Simulation summary

With ωB97M-V//r2SCAN+rVV10, we obtain for the ligand transfer F* + GeCl4 → Cl* + GeFCl3, which hands Cl to a top Al atom (originally bonded to 6 F) on sixfold-coordinated site on the α-AlF3 (01-12) surface (cell area 1.92 nm²) (remark: r2SCAN+rVV10 missed its lab check on barriers; a lower path may exist; the barrier may be largely the molecule's release from another site; the saddle may be that of another motion) an activation energy Ea, referenced to the adsorbed state of 0.94 eV, an apparent activation barrier relative to the separated reactants of 0.23 eV, a reverse barrier from the adsorbed products of 1.19 eV and an effective barrier including desorption, defined as the largest rise from any state to a later state of 1.37 eV. With RPBE//r2SCAN+rVV10, we obtain for the etch step (*O)3Si(OH) + HCl(g) → (*O)3SiCl + H2O(g) (HCl replacing OH) on hydroxylated α-cristobalite SiO2(101) surface with a single-silanol density of 4.9 OH/nm² (cell area 1.63 nm²) (remark: r2SCAN+rVV10 missed its lab check on barriers) an activation energy Ea, referenced to the adsorbed state of 1.28 eV, an apparent activation barrier relative to the separated reactants of 1.14 eV, a reverse barrier from the adsorbed products of 1.04 eV and an effective barrier including desorption, defined as the largest rise from any state to a later state of 1.28 eV. Calculations on the reaction GaCl3(g) → GaCl2* + Cl* (dissociative adsorption; GaCl2 goes to the N rest atom and Cl to the Ga adatom) at an adatom and the nearest rest atom (bare Ga and bare N) on clean GaN(000-1) with a 2×2 Ga-adatom reconstruction (surface supercell of 1.05 nm²) with r2SCAN+rVV10 (remark: this method missed its lab check on barriers) yield an Ea (relative to the adsorbed state) of 0.46 eV, a relative energy of the transition state (zero = separated reactants) of -3.96 eV and a reverse activation energy of 0.59 eV. Calculations on the reaction Mo(CO)5* + H2 → MoH(CO)5* + H* (with that H on an atom that held the fragment) on TiN(111), with a full layer of O in the places of the next N, and H on one O in three, carrying the product of Mo(CO)6 → Mo(CO)5* + CO (0.93 nm² cell) with optB88-vdW//r2SCAN+rVV10 (remark: not checked against measurements; the precursor's own reaction is doubtful; the saddle may be that of another motion) yield an activation energy Ea referenced to the adsorbed state of 0.85 eV and a ΔETS (vs. separated reactants) of 0.71 eV.